Crystal & Space group & System & Method & Remark & Result \\
\hline
SrRuFeGe2 (strontium ruthenium iron germanide) & I-4m2, No. 119 & Ga_Ge, dopant: Ga, 25% & rMS-RPBEl & - & DOS within ~0.4 eV of EF 0.506 states/eV per atom; near-EF spin polarization -21.54 %; M_tot per cell 4.305 Bohr magnetons; maximum atom-resolved spin moment 2.319 Bohr magnetons \\
In3NSb2 & I-4m2, No. 119 & neutral V_N, 30 atoms/cell & LDA & - & DOS within ~0.4 eV of EF 0.312 states/eV per atom \\
Ta8Pt intermetallic & Fmmm, No. 69 & - & r²SCAN+D3(BJ) & - & DOS within ~0.4 eV of EF 0.843 states/eV per atom \\
Ta3W2N5 (tantalum tungsten nitride) & P-6m2, No. 187 & neutral V_N (site 3 of 3), 40 atoms/cell & GGA-PBEsol & - & DOS within ~0.4 eV of EF 0.381 states/eV per atom \\
MoP2 (molybdenum phosphide) & Cmc2_1, No. 36 & In_Mo, dopant: In, 12.5% & GGA-PBEsol & - & DOS within ~0.4 eV of EF 0.272 states/eV per atom \\
RhPt2ZnO6 (rhodium platinum zinc oxide) & Cmmm, No. 65 & - & HSE12s & doubtful: the cell isn't fully relaxed & DOS within ~0.4 eV of EF 0.081 states/eV per atom; near-EF spin polarization -51.13 %; maximum atom-resolved spin moment 0.136 Bohr magnetons \\
Nb2FeB2 & P4/mbm & Pt substituting for Fe, 1 in 6 & HISS & - & DOS within ~0.4 eV of EF 0.258 states/eV per atom; near-EF spin polarization 5.88 %; M_tot per cell 11.03 Bohr magnetons; maximum atom-resolved spin moment 2.878 Bohr magnetons \\
TiAlN2 (titanium aluminum nitride) & I-42d, No. 122 & Zn_Al, substituted fraction x = 1/8 & HSE & doubtful: the cells may differ in a second way, such as a distortion that only some of them made, so their differences needn't come from the stated change & DOS within ~0.4 eV of EF 0.238 states/eV per atom \\